Calculated properties

Task: estimate the TASK result for V_O near the interface of m-ZrO$_2$ (001) over amorphous SiO$_2$ (layer: amorphous SiO$_2$, distance from interface 2: 1.9 Å, bonded atoms: 2 Si) (remark: one site in one model; shallow levels aren't counted).
Answer: most stable charge state for E$_F$ at the valence band maximum of monoclinic ZrO$_2$ 2 e and thermodynamically stable charge q with E$_F$ at E$_C$ of monoclinic ZrO$_2$ 0.00 e